First-principles data

* Cd₆STe₅ [P-4m2]: PET-MAD-S 1.6 (machine-learned potential) bulk modulus 41 GPa
* RuO2 [I41/amd]: LAK (remark: doubtful: it includes the strain energy of another functional's geometry) energy relative to the Pa-3 structure 118.5 meV/atom
* Li₂In [Cmcm]: PW91 volume 18.9 Å³/atom
* TiSi [Cmmm]: PBE (remark: without LO-TO splitting) highest zone-center phonon frequency 352 cm-1
* HfTiNbN3 [P-3m1], P-3m1 order with 33% unlike pairs: r²SCAN volume 10.6 Å³/atom
* SnGe₂O₆ [C222]: PBE (remark: without LO-TO splitting) highest zone-center phonon frequency 969 cm-1
* Cd₃HgZn₂Te₆ [Cm]: Stillinger-Weber (force field) shear modulus (Hill average) 19.35 GPa, Young's modulus (Hill average) 50.96 GPa, Poisson's ratio (Hill average) 0.316, longitudinal speed of sound in a polycrystal 3.406 km/s, transverse speed of sound in a polycrystal 1.765 km/s, elastic Debye temperature 185.4 K
* W₆AlSiC₄ [P-6m2], [1-100] axis strained uniaxially by +1%: PBEsol density of states within about 0.4 eV of the Fermi level 0.599 states/eV per atom, energy relative to the unstrained cell 1.089 meV/atom, uniaxial stress, positive in tension 2.964 GPa